We ran HSE06 hybrid DFT on MoTe4V in No. 164 and found that its calculated max. energy gap near EF is 0.453 eV, its calculated occupied-unoccupied gap is 0.453 eV and its largest on-site spin moment is 1.490 μB.